DFT results

At the ωB97X-D3(BJ) level, gaseous Mo(O)HCl⁻ (doublet, anion of: chlorohydridooxomolybdenum) shows a Hirshfeld spin on H of 0.02 and a Hirshfeld spin on Cl of 0.03.